First-principles data

- tetragonal Ge1 S4 Si1 in I$\bar{4}$, #82: r2SCAN volume 23 Å³/atom
- Ca2Si in Fm-3m: HSE06 calculated band gap 1.0 eV; vs expt.: Ca2Si (Pnma): band gap = 0.9 eV (298 K)
- tetragonal Al4 Co1 Fe3 in P4/mmm, #123, double counting: fixed, kelvin: 600, wavelength: 633: r2SCAN+DMFT at 600 K with a fixed double counting paramagnet's gap in DMFT's optics 0.0 eV, reflectance at 633 nm by DMFT 50 %, absorption coefficient at 633 nm by DMFT 56.0 per μm, weight of the conductivity under 0.5 eV by DMFT, as a share of the bands' 58 %, solar absorptance of a metal's flat surface by DMFT 47 %, daylight transmittance of a metal's 10 nm film by DMFT 33 %
- triclinic Mg1 Na6 O24 P4 Si2 Zr3 in P1, #1: HSE06 calculated least direct gap 6.12 eV
- tetragonal Cu2 Mg1 O4 in I4$_1$/amd, #141, (001) slab: r2SCAN+U (remark: may be polar) surface energy 1.0 J/m2
- tetragonal Mg1 P4 Si2 Zn1 in I$\bar{4}$, #82: r2SCAN+rVV10 density 2.83 g/cm³, energy above competing phases 17 meV/atom, cohesive energy 3.85 eV/atom
- monoclinic Li1 Nb3 O8 in P2$_1$/c, #14, Nb-site Zr: r2SCAN, against HSE06's band edges defect's donor level, below the conduction-band bottom 3.54 eV, defect's deepest level, from the nearer band edge 1.09 eV, defect's acceptor level, above the valence-band top 1.09 eV, defect's classical barrier to capture 1.33 eV, peak energy of the acceptor's emission 2.59 eV
- rhombohedral Dy1 N2 Zr1 in R$\bar{3}$m, #166, neutral N monovacancy: r2SCAN (remark: 4f moments left out) change of the net moment by a vacancy 0.00 μB
- tetragonal Be2 Ga1 Ti2 in P4/mbm, #127, (100) slab: r2SCAN surface energy 2.4 J/m2
- In2SnSe in P-3m1, (0001) surface: r2SCAN+rVV10 surface energy 0.3 J/m2
- tetragonal Cd1 Te2 Zn1 in I$\bar{4}$2d, #122, neutral Te monovacancy: r2SCANh change of the net moment by a vacancy 0.00 μB
- monoclinic Pb1 S3 in P2$_1$/m, #11: optB86b-vdW volume 25 Å³/atom
- tetragonal As1 Ga1 in I4/mmm, #139: r2SCAN+rVV10 formation energy 0.0 eV/atom; vs expt.: As1 Ga1 (F-43m): formation enthalpy = -71 kJ/mol (298 K)
- triclinic Mo7 O32 S1 Zr4 in P1, #1, (011) slab: r2SCAN surface energy 0.4 J/m2
- rhombohedral Mn3 O6 W1 in R$\bar{3}$, #148: r2SCAN+U, by a search for non-collinear orders net moment with spins free to turn 0.00 μB per formula unit
- tetragonal Hg4 Mg1 Te5 in I$\bar{4}$m2, #119: RPBE (remark: relaxed again to a volume 10% larger than its try's) adsorption energy of H by RPBE 0.92 eV
- Cd2SiO4 in Fddd: r2SCAN density 6.01 g/cm³, energy above competing phases -13 meV/atom, cohesive energy 4.67 eV/atom
- BiSb7(PO4)8 in Cm: rev-vdW-DF2 volume 14 Å³/atom
- orthorhombic Cr7 Ho8 Mo1 O32 in I222, #23: r2SCAN (remark: 4f moments left out) largest atomic moment 1.35 μB, magnetisation 0.15 T, lead of parallel spins over the best other order 4 meV per magnetic atom
- orthorhombic Li1 O6 W2 in Immm, #71: r2SCAN bulk modulus 127 GPa
- Cs4AuCl in P2/m: r2SCAN+rVV10 shear modulus 1 GPa, Young's modulus 3 GPa
- monoclinic Ag1 Ir1 S2 in P2$_1$/m, #11, (001) slab: r2SCAN surface energy 1.0 J/m2
- wolframite-type ScTaO$_4$ in P2/c, #13, (110) slab: r2SCAN surface energy 1.4 J/m2
- LaAg2Bi2 in Cmcm, neutral La vacancy: r2SCAN change of the net moment by a vacancy 0.00 μB
- triclinic Ca1 Mg8 Te12 Zn3 in P1, #1: r2SCAN electronic permittivity by r2SCAN 5.48
- cubic Pd1 Zr2 in Fd$\bar{3}$m, #227, (100) slab: r2SCAN+rVV10 surface energy 2.0 J/m2
- luzonite-type InGa3P4 in P-43m: G0W0@r2SCAN calculated band gap by G0W0 2.24 eV
- orthorhombic Gd2 Ni2 Zn1 in Immm, #71: r2SCAN net magnetic moment 0.0 μB/atom
- Hf3MnFe8 in R3m, (01-15) surface: r2SCAN surface energy 2.6 J/m2
- tetragonal Cr8 F48 Hf1 Ti7 in I4/mmm, #139: r2SCAN+U largest atomic moment 3.14 μB, magnetisation 0.00 T, lead of parallel spins over the best other order -2 meV per magnetic atom
- WZ InP: HSE06 net magnetic moment 0.0 μB/atom
- Lu2Ni2Hg in Cmmm, (010) surface: r2SCAN adsorption energy of OH by r2SCAN -1.97 eV, adsorption energy of Cl by r2SCAN -2.65 eV, adsorption energy of Cl less that of OH by r2SCAN -0.679 eV